DFT (r2SCAN) predicts that Ca2IrGaN (P4/mmm) has a lowest zone-center optical phonon frequency (negative if imaginary) of 18.21 cm^-1.
rVV10+SOC gives SrAsH (P21/m) (-1.6% biaxial strain in the (010) plane) a strain energy per atom of 2.513 meV per atom and a ⟨σ_∥⟩ (tension positive) of -1.153 GPa.
DFT (r2SCAN) gives RbMgAsBrCl5 (#1) an average electron effective mass of 1.65 m_e.
hybrid DFT (HSE06) predicts that Pb2CGe (#160) has a mean density of states in a window of roughly ±0.2 eV centred on E_F of 0.194 states/eV per atom.
r2SCAN+rVV10 predicts that KRbSnCl6 (#156) (remark: doubtful) has a direction-averaged hole mass m_h (harmonic mean) of 1.504 m_e.
vdW-DF2 predicts that LaYC4 (Cmmm) (remark: doubtful: it includes the strain energy of another functional's geometry) has an E_mix (ref. YC2 and LaC2, both I4/mmm) of 46.87 meV per atom.
DFT (r2SCAN) predicts that AgCNS (#160) has a static relative permittivity of 6.
hybrid DFT (HSE06) gives W8NbMo (#2) (-1.5% isotropic strain within the (001) plane) a cell volume per atom of 16 A^3/atom.
r2SCAN+D3(BJ)-ATM predicts that NaRhS2 (P-3m1) has an average electron effective mass of 0.40 m_e.
DFT (LDA) predicts that ordered GaP0.25As0.25Sb0.5 (#115) has a lowest zone-center optical phonon frequency (negative if imaginary) of 46.88 cm^-1.
DD-r2SCANH predicts that K2Na2OSe (P4mm) (-1.6% biaxial strain in the (100) plane) has a calculated E_g (direct) of 4.220 eV.
DFT (PBEsol) gives ordered In0.8Ga0.2As0.8Sb0.2 (#119) a cell volume per atom of 28 A^3/atom.
r2SCAN+D3(BJ) predicts that Mg3Zn3S5Se (#156) has a direction-averaged hole mass m_h (harmonic mean) of 0.468 m_e.
PET-MAD-S 1.6 (machine-learned potential) gives Pb4SSe2Te (R3m) a formation energy of -0.6 eV per atom.
PET-OMat-S (machine-learned potential) gives Hf4CN2 (#139) a cell volume per atom of 14 A^3/atom.
DFT (PBEsol) gives Ga4BAs5 (R3m) (+1% uniaxial strain along [11-20]) a cell volume per atom of 21 A^3/atom.
PET-OMat-S (machine-learned potential) predicts that Ba2Sr3LaCa6 (I4mm) has a cell volume per atom of 48 A^3/atom.
LAK predicts that Mg2YAu2 (#139) has a cell volume per atom of 22 A^3/atom.
r2SCAN+SOC predicts that CdZrZn (#129) has a cell volume per atom of 19 A^3/atom.
TASK predicts that Cs2SnCl2I2 (#139) has a direction-averaged hole mass m_h (harmonic mean) of 0.330 m_e.
PET-OMat-S (machine-learned potential) predicts that YPt2Al (#194) (remark: without LO-TO splitting) has a maximum zone-center phonon frequency (no LO-TO splitting) of 292 cm^-1.
HSE06+D3 gives 3R-WS2 (R3m) (-2.4% uniaxial strain along [1-100], other dimensions held) a lowest zone-center optical phonon frequency (negative if imaginary) of 311.0 cm^-1.
r2SCAN+D3(BJ) predicts that Sb4Se2S (#166) (pressure: 1.5 GPa) (remark: doubtful) has a unit cell dimension c of 39.14 Å.
r2SCAN+D3(BJ)-ATM+SOC gives SrScAlTeSe3 (#39) (remark: doubtful) an average electron effective mass of 0.87 m_e.
DFT (r2SCAN) gives Al8CoPtNi2 (#12) (remark: doubtful: the cell and its end members may not have kept one structure) an E_mix (ref. Al4PtNi and Al4CoNi, both Cmmm) of 26.23 meV per atom.
rev-vdW-DF2 predicts that AuSbAs (#156) (remark: doubtful) has an average electron speed at the Fermi level of 9.030 10⁵ m/s.
hybrid DFT (HSE06) gives Ga4AlBN6 (#146) (uniaxial [0001] strain of -2%) a calculated E_g (direct) of 4.199 eV.
SCAN+rVV10 gives K4OBrI (#107) a cell volume per atom of 32 A^3/atom.
DFT (r2SCAN) gives Cs2ThCl4IBr (#8) a highest Γ-point phonon frequency of the simulation cell of 283.0 cm^-1 and an E_mix (ref. Cs2ThCl4Br2 and Cs2ThCl4I2, both C2/m) of 4.042 meV per atom.
PET-MAD-S 1.6 (machine-learned potential) gives WPd2In (#123) (remark: without LO-TO splitting) a maximum zone-center phonon frequency (no LO-TO splitting) of 182 cm^-1.
DFT (PBEsol) gives Ta5Rh (#123) a formation energy of -0.2 eV per atom.
DFT (PBEsol) predicts that Pb3MgZnTe5 (#160) has a lowest zone-center optical phonon frequency (negative if imaginary) of 29.45 cm^-1.